Calculated properties

Task: estimate the DD-r2SCAN result for a Cd-for-Si substitution (CdSi) in alpha-quartz silicon(IV) oxide (net spin 1 μB at charge +1 and 0 μB at charge 0) (remark: it has rearranged away from the named sites; the same atoms are lower as another defect).
Answer: mass-weighted lattice relaxation ΔQ between the +1 and 0 charge states 4.41 amu^½ Å and largest atomic displacement between the +1 and 0 charge states 0.36 Å

Q: What does PBE0-D3(BJ) give for the gas-phase reaction SiF(CH3)3 → SiF(CH2)(CH3) + CH4 (remark: not checked against measurements)?
A: The reaction enthalpy at 298 K is 243.0 kJ mol⁻¹ and the entropy of reaction at 298 K and 1 bar is 147 J/(mol K).

Task: estimate the B2GP-PLYP-D3(BJ)//ωB97X-D3(BJ) result for the gas-phase dissociation C2F5CH=CH2 → C2F5 + C2H3 (parent molecule: 3,3,4,4,4-pentafluoro-1-butene) (remark: not checked against measurements).
Answer: bond strength (BDE, 0 K) 4.48 eV

Q: What does r2SCAN ΔSCF on r2SCAN+rVV10 geometries give for a surface N atom (bonded to 2 H, and to C of the adsorbate; 1.7 Å above the adsorbate-free surface's top heavy atom) beside reacted MeCHO (turned into C2H6NO (with NH2 from the slab, on Si)) on β-Si3N4(0001) surface with 6.0 NH2 and 6.0 NH groups per nm² (coverage 0.67 per nm²) (remark: its lab check passed, but had no case like this; other products may be lower)?
A: The EB(N 1s) (adsorbate-free surface E_vac = 0, calibrated to one experimental line) is 403.13 eV, the N 1s BE shift from the substrate signal is 2.71 eV, the initial-state component of the N 1s binding energy shift with respect to the substrate line is 1.29 eV and the N 1s XPS shift due to final-state effects, measured from the substrate's own peak is 1.42 eV.